[r2SCAN meta-GGA] MnAgF6 in R-3 (remark: doubtful): magnetization M = 0.25 Bohr magnetons per atom
[DFT (PBEsol)] monoclinic FeCo2Pt4Ni in P2/m, no. 10, (100)-plane biaxial strain: +1%, cell clamped out of plane: magnetization M = 1.10 Bohr magnetons per atom
[DFT (PBEsol)] hexagonal Fe6AlGaB in P-6, no. 174, ferromagnetic: magnetization M = 1.35 Bohr magnetons per atom
[HSE03] monoclinic Co3Ni2Cu2 in C2/m, no. 12: magnetization M = 1.09 Bohr magnetons per atom
[HSE06 hybrid DFT] tetragonal Ba2MnSeO6 in P4/mmm, no. 123 (remark: not the ground state): magnetization M = 0.36 Bohr magnetons per atom
[TM] rhombohedral TiPt2Al4 in R-3m, no. 166: magnetization M = 0.11 Bohr magnetons per atom
[DFT (PBEsol)] MnFe in Cmmm (remark: doubtful): magnetization M = 0.00 Bohr magnetons per atom
[HISS] MnFe3C4 in Pmm2, on the lattice of MnFe3B4 (remark: doubtful: a control may not isolate what it is meant to, or may not be quite as described): magnetization M = 1.10 Bohr magnetons per atom
[r2SCAN meta-GGA] tetragonal CrHf2NbN4 in I-4m2, no. 119, keeping the CrTi2NbN4 lattice: magnetization M = 0.38 Bohr magnetons per atom
[r2SCAN meta-GGA] tetragonal Y3Co2Zn in P4/mmm, no. 123: magnetization M = 0.19 Bohr magnetons per atom
[LAK] cubic Cr2Co in Fd-3m, no. 227, keeping the Cr2Ru lattice: magnetization M = 0.65 Bohr magnetons per atom
[HSE12s] Co3Au3Sn2 in Pm, -1% uniaxial strain along [010]: magnetization M = 0.00 Bohr magnetons per atom
[AM05] tetragonal MnFe2Ni in P4/mmm, no. 123 (remark: doubtful): magnetization M = 0.71 Bohr magnetons per atom
[HSE06 hybrid DFT] monoclinic CrPd2O6 in C2/m, no. 12, alternating spin-up and spin-down (110) planes: magnetization M = 0.00 Bohr magnetons per atom
[optB86b-vdW] tetragonal Y3Fe2B2N3 in I4/mmm, no. 139, alternating spin-up and spin-down (101) planes: magnetization M = 0.00 Bohr magnetons per atom
[TM] VPt2S6 in P-3m1: magnetization M = 0.12 Bohr magnetons per atom
[DFT (PBEsol)] CePd2Al3In5 in Cm, +3% biaxial strain in the (100) plane, other dimensions held: magnetization M = 0.09 Bohr magnetons per atom
[r2SCAN meta-GGA] tetragonal W3MoCu2Co10 in P4/mmm, no. 123, P = 7.5 GPa (remark: doubtful: a reported test of magnetic order or of stability may not show what is said of it): magnetization M = 0.30 Bohr magnetons per atom
[rev-vdW-DF2] monoclinic Sr2VNbO6 in C2/m, no. 12, ferromagnetic: magnetization M = 0.08 Bohr magnetons per atom
[HSE06 hybrid DFT] trigonal VPt2SSe5 in P3m1, no. 156, alternating spin-up and spin-down (0001) planes (remark: doubtful: the run may have ended in a false, metastable or unconverged electronic or spin state): magnetization M = 0.03 Bohr magnetons per atom
[DFT (PBEsol)] rhombohedral Fe4CoGa2 in R-3m, no. 166: magnetization M = 1.23 Bohr magnetons per atom
[r2SCAN meta-GGA] FeAu2Ag6 in C2/m: magnetization M = 0.37 Bohr magnetons per atom
[vdW-DF-cx] Rb4IrS4 in C2/m (remark: not the ground state): magnetization M = 0.30 Bohr magnetons per atom
[HSE06 hybrid DFT] rhombohedral KErO2 in R-3m, no. 166: magnetization M = 0.75 Bohr magnetons per atom
[HSE06 hybrid DFT] rhombohedral Nb6Fe7 in R-3m, no. 166, P = 4 GPa: magnetization M = 1.24 Bohr magnetons per atom
[DFT (PBEsol)] Co4SnGe in Pmc21: magnetization M = 0.43 Bohr magnetons per atom
[DFT (PBEsol)] hexagonal UPtIn in P-62m, no. 189, (10-10) plane strained biaxially by +4.5%: magnetization M = 0.76 Bohr magnetons per atom [observed: unstrained UPtIn (Fe2P type, P-62m): saturation moment per atom = 0.0833 μB (polycrystal, 4.2 K, spontaneous moment)]
[r2SCAN meta-GGA] orthorhombic MnFeSn in Pnma, no. 62, (001) plane strained biaxially by -1.2%: magnetization M = 1.89 Bohr magnetons per atom
[r2SCAN meta-GGA] trigonal Re2Sn2S7Se in P3m1, no. 156: magnetization M = 0.44 Bohr magnetons per atom
[SOGGA11] Mn2NiMoO6 in R3, at 2 GPa: magnetization M = 0.79 Bohr magnetons per atom
[rMS-RPBEl] Fe3ZnGe2 in P6/mmm: magnetization M = 0.85 Bohr magnetons per atom
[HISS] tetragonal Fe3Pt12Al in P4/mmm, no. 123 (remark: not the ground state): magnetization M = 1.07 Bohr magnetons per atom